First-principles data

When manganese disilicide in P4/mmm, No. 123 is calculated with RPA@PBEsol (remark: doubtful: it includes the strain energy of another functional's geometry), the formation energy from the elements is -0.24 eV per atom.

We ran PET-OMAD-S (machine-learned potential) on La2ScGe2 in Immm and found that its formation energy from the elements is -0.77 eV per atom.

We ran LDA on B$_3$AlP$_3$Sb in Cm, No. 8 (remark: doubtful: it includes the strain energy of another functional's geometry) and found that its formation energy from the elements is -0.13 eV per atom.

When Fe2GaGe in Fm-3m is calculated with r²SCAN, the formation energy from the elements is 0.23 eV per atom.

We ran vdW-DF3-opt2 on LaTi2Ir3 in P4/mmm and found that its formation energy from the elements is -0.79 eV per atom.

We ran r²SCAN on YZrIr$_2$Al in I-4m2, No. 119 and found that its formation energy from the elements is -0.93 eV per atom.

We ran SCAN on HfZr7Si4 in Amm2 (remark: doubtful: it includes the strain energy of another functional's geometry) and found that its formation energy from the elements is -0.81 eV per atom.

When RbCdIrIBr$_3$Cl$_2$ in P1, No. 1 is calculated with GGA-PBEsol, the formation energy from the elements is -0.97 eV per atom.

We ran PET-OMAD-S (machine-learned potential) on CaAuLi in Imm2, No. 44 and found that its formation energy from the elements is -0.52 eV per atom.

We ran r²SCAN+D3(BJ)-ATM on NbCu$_2$Al in P6$_3$/mmc, No. 194 and found that its formation energy from the elements is -0.11 eV per atom.

When BaRh$_2$In in R-3m, No. 166 is calculated with r²SCAN+D3(BJ), the formation energy from the elements is -0.36 eV per atom.

We ran PET-MAD-S 1.6 (machine-learned potential) on Li$_2$Ga$_2$Se$_3$Te in C2, No. 5 and found that its formation energy from the elements is -0.98 eV per atom.

We ran HSE06+D3(BJ) on PdPt$_3$S$_8$ in P-3m1, No. 164 (remark: doubtful: it includes the strain energy of another functional's geometry) and found that its formation energy from the elements is -0.45 eV per atom.

When PbSi3CGe3 in R3m is calculated with r²SCAN-L (remark: doubtful: it includes the strain energy of another functional's geometry), the formation energy from the elements is 0.28 eV per atom.

When HgZn$_2$Te$_3$ in C222$_1$, No. 20 is calculated with PBEsol+D3(BJ) (remark: doubtful: it includes the strain energy of another functional's geometry), the formation energy from the elements is -0.21 eV per atom.

We ran MACE-MPA-0 (machine-learned potential) on HfCo$_2$ZnGe$_2$ in P-3m1, No. 164 and found that its formation energy from the elements is -0.33 eV per atom.

When W$_2$Nb$_3$C$_5$ in P-6m2, No. 187 is calculated with OFR2 (remark: doubtful: it includes the strain energy of another functional's geometry), the formation energy from the elements is -0.27 eV per atom.

We ran GGA-PBEsol on MnAl2Si in P63/mmc and found that its formation energy from the elements is -0.33 eV per atom.

We ran LDA on GeSbF$_5$ in C2/c, No. 15 (remark: doubtful: it includes the strain energy of another functional's geometry) and found that its formation energy from the elements is -2.31 eV per atom.

We ran r²SCAN on BaPdHgGa in R3m, No. 160 and found that its formation energy from the elements is -0.55 eV per atom.

We ran GGA-PBEsol on Mg3BN3 in P63/m and found that its formation energy from the elements is -0.93 eV per atom.

We ran LDA on Hf$_3$GeO$_8$ in C2/m, No. 12 (remark: doubtful: it includes the strain energy of another functional's geometry) and found that its formation energy from the elements is -3.42 eV per atom.

We ran N12 on Hg$_4$MgZnSeTe$_5$ in Cm, No. 8 (remark: doubtful: it includes the strain energy of another functional's geometry) and found that its formation energy from the elements is -0.29 eV per atom.

We ran HSE on Zr$_3$S$_2$Se$_2$Te$_2$ in P3m1, No. 156 (remark: doubtful: it includes the strain energy of another functional's geometry) and found that its formation energy from the elements is -1.44 eV per atom.

When Sc3RuAl3Sn2 in P-62m is calculated with r²SCAN, the formation energy from the elements is -0.70 eV per atom.

We ran vdW-DF3-opt2 on arsenopyrite-type RuSbTe (remark: doubtful: it includes the strain energy of another functional's geometry) and found that its formation energy from the elements is -0.29 eV per atom.

We ran GGA-PBEsol on ZnHg$_4$Se$_5$ in I-4, No. 82 and found that its formation energy from the elements is -0.30 eV per atom.

We ran PET-MAD-S 1.6 (machine-learned potential) on Nb6RuAlC4 in P-6m2 and found that its formation energy from the elements is -0.60 eV per atom.

We ran SevenNet-0 (machine-learned potential) on Na$_4$H$_3$F in I4/mmm, No. 139 and found that its formation energy from the elements is -0.81 eV per atom.

We ran GGA-PBEsol on Sr3Ga2S6 in I4/mmm and found that its formation energy from the elements is -1.41 eV per atom.

When In2Ga2P3As in Cmm2 is calculated with PET-OMAD-S (machine-learned potential), the formation energy from the elements is -0.27 eV per atom.

When CaAgSn$_3$ in I4mm, No. 107 is calculated with GGA-PBEsol, the formation energy from the elements is -0.27 eV per atom.